First-principles data

1. Lu2W3O12 (space group C2/c): r2SCANh ε_∞ 3.85, lowest Γ-point optical vibrational wavenumber 43 cm⁻¹, highest zone-centre phonon wavenumber with the longitudinal-optical (LO) correction 991 cm⁻¹
2. Ag1 Bi2 Cu3 O7 (space group P2/m): r2SCAN shear modulus 19 GPa, Young's modulus of elasticity 55 GPa
3. Cs2 Hg2 Se6 Si1 Zn1 (space group C2/c): r2SCAN ρ_calc 5.42 g/cm^3, formation energy ΔE_cp relative to the most competing phases 24 meV/atom, cohesion energy 2.77 eV atom⁻¹
4. K1 O2 Ta1 (space group R3m): r2SCAN volume 12.6 A^3/atom
5. B1 Li1 O2 (space group Cmc2_1): r2SCAN ρ_calc 2.17 g/cm^3, formation energy ΔE_cp relative to the most competing phases 21 meV/atom, cohesion energy 5.90 eV atom⁻¹ [measured: B1 Li1 O2 (phase not stated): density = 2.18 g/cm³ (298 K, monoclinic)]
6. Au3 Sb4 Sc3 (space group I-43d), temperature: 300, bands: hse06, carriers: holes, doping: 19: r2SCAN's bands fitted to HSE06's (with spin-orbit coupling) band gap used in the calculation (HSE06 with spin-orbit coupling) 0.77 eV
7. C1 Hf2 N4 (space group P-3m1): r2SCAN ε_∞ 5.95, lowest Γ-point optical vibrational wavenumber 116 cm⁻¹, highest zone-centre phonon wavenumber with the longitudinal-optical (LO) correction 2238 cm⁻¹
8. Lu2TiO5 (space group Cmcm): HSE06 calculated E_gap 4.81 eV
9. Ba4 Bi2 Cd2 O12 (010) surface (space group Cm): r2SCAN IP 4.07 eV
10. Hg1 N2 Si1 (space group I-42d): r2SCAN ε_∞ (r2SCAN) 6.82
11. Ca1 Mg1 N2 Sc1 (space group P3m1), spin-orbit: if heavy: phonons alone in r2SCAN, at 300 K phonon-limited electrical resistivity at 300 K (r2SCAN, including any spin-orbit correction) 22.31 uOhm cm, conduction-electron mean free path at 300 K calculated with r2SCAN plus any correction for spin-orbit interaction 17.9 nm
12. B3 Mo1 W2 (space group Cmcm), gap: HSE06, wavelength: 248, period: 100, width: 30, height: 150: an index that was given by hand (remark: with an index that was given by hand) extinction ratio of the wire grid at 248 nm 42.7 dB, pass-axis transmittance of the wire grid at 248 nm 41 %, 248 nm refractive index (RI) of the film 2.82, k_film(248 nm) 1.95